DFT results

DFT (r2SCAN) gives the MnP-type IrSi(1 0 0) surface (outermost layer Si, subsurface 2 Ir) a surface energy of 2.75 J/m2.